Crystal & Space group & System & experiment & Method & Calculated minimum direct energy gap [eV] \\
\hline
CuAu-ordered Al0.5In0.5As & - & [110] axis strained uniaxially by -0.8% & - & PBEsol+D3 & 0.742 \\
W2MoO9 & Cmmm & - & - & RPBE & 0.907 \\
cubic CsPbBr3 & Pm-3m & under 4.5 GPa & - & LDA & 0.871 \\
niningerite (MgS) & - & - & - & HSE06@PBE & 4.970 \\
Cd2SnSiN4 & Pc & +4.5% shear strain between [010] and [001] & - & HSE06@PBE & 1.553 \\
rock-salt LiBr & - & under 0.5 GPa & LiBr (NaCl structure, Fm-3m) at ambient pressure: band gap 7.95 eV & r2SCAN & 6.086 \\
CaTiO3 & P4mm & - & CaTiO3 (orthorhombic perovskite, Pnma): smallest direct gap 3.5 eV (Gamma-Gamma, approximate) & HSE06 & 4.527 \\
ordered RuGe0.25Si0.75 & R3 & (0001) biaxial strain, ε = +3% & - & r2SCAN+rVV10 & 0.281 \\
pyrite-type RuS2 & Pa-3 & initial structure: pyrite & smallest direct gap 1.85 eV & B3LYP & 2.623 \\
3C-SiC & F-43m & (111) in-plane biaxial strain of +2%, no out-of-plane cell relaxation & unstrained SiC (3C, F-43m): smallest direct gap 6.0 eV (298 K) & HSE06@PBE & 5.577 \\
La3AgGeS7 & P63 & (0001) in-plane biaxial strain of +2%, no out-of-plane cell relaxation & unstrained La3AgGeS7 (hexagonal, P63): band gap 2.5 eV & HSE06@PBE & 3.630 \\
ordered LiTa0.5Nb0.5O3 & C2 & [001] axis strained uniaxially by -0.5% & - & HSE06@PBE & 5.766 \\